First-principles data

C2 Ga1 Sn1 Zr4 (P-6m2, hexagonal) was studied in HSE03 (remark: without LO-TO splitting), where its highest-frequency Γ mode without LO–TO splitting equals 578 cm⁻¹.
Ir1 Mo1 V2 (P4/mmm, tetragonal) was studied in PBEsol, where its average volume per atom equals 14 A^3/atom.